First-principles data

Within DFT (PBEsol), L11 PdAg (R-3m) is found to have a formation energy of -0.06 eV/atom.
AlGa$_{2}$InSb$_{4}$ (R3m) was studied in r2SCAN meta-GGA, where its formation energy equals -0.23 eV/atom.
Within HSE06 hybrid DFT, Al$_{2}$S$_{2}$Te (I4$_{1}$md) is found to have a formation energy of -1.02 eV/atom.
Within SevenNet-l3i5 (machine-learned potential), ZnNiPdLa (R3m) is found to have a formation energy of -0.58 eV/atom.
In$_{3}$AlP$_{4}$ (Pm$\bar{3}$m) was studied in DFT (PBEsol), where its formation energy equals -0.07 eV/atom.
WZr$_{2}$N$_{3}$ (P$\bar{3}$m1) was studied in LAK (remark: doubtful: it includes the strain energy of another functional's geometry), where its formation energy equals -1.11 eV/atom.
Within mBEEF, tetragonal Ni$_{2}$BaAs$_{2}$ (remark: doubtful: it includes the strain energy of another functional's geometry) is found to have a formation energy of -0.74 eV/atom.
Within DFT (PBEsol), SrBi2HfO6 (R3) is found to have a formation energy of -2.26 eV/atom.